Simulation summary

tetragonal Co1 Ni2 Pt1 (#123)
functional: SCAN
D(E) averaged from about 0.2 eV below to about 0.2 eV above E<sub>F</sub>: 0.886 states/eV per atom
Fermi velocity averaged over the Fermi surface: 3.368 10⁵ m/s
electron spin polarization in an energy window around E<sub>F</sub>: -71.24 %
largest atomic spin magnetic moment: 2.196 Bohr magnetons